{"compound": "Ni3MnFe", "space_group": "Cmcm", "method": "PBEsol+DMFT", "highest long-lived on-site d-electron moment in the paramagnetic (PM) phase [μB]": 3.534, "instantaneous d-shell moment (maximum over sites) [μB]": 3.693}
{"compound": "ZrMnGe", "space_group": "I4/mmm", "system": "+2.25% uniaxial strain along [001]", "method": "PBEsol+DMFT", "highest long-lived on-site d-electron moment in the paramagnetic (PM) phase [μB]": 2.201, "instantaneous d-shell moment (maximum over sites) [μB]": 2.805}